Calculated properties

As2GaIn4P3 (space group R3m, #160), +3% [11-20] uniaxial strain, lateral dimensions fixed by r2SCAN meta-GGA -> mean distance to the closest neighbouring atom 2.545 angstrom, shortest center-to-vertex distance in the Ga coordination polyhedron 2.461 angstrom, maximum first-shell Ga–neighbour separation r_max 2.554 angstrom
delafossite CuGaO2 (space group R-3m, #166), biaxially strained by +1% in the (10-10) plane, cell otherwise fixed by HSE06 hybrid DFT -> mean distance to the closest neighbouring atom 1.904 angstrom, shortest center-to-vertex distance in the Ga coordination polyhedron 1.995 angstrom, maximum first-shell Ga–neighbour separation r_max 2.007 angstrom